DFT results

According to PBE, ordered Sn₀.₇₅Ge₀.₂₅O in Cm, monoclinic (at a pressure of 2 GPa) has a calculated E_gap of 1.21 eV.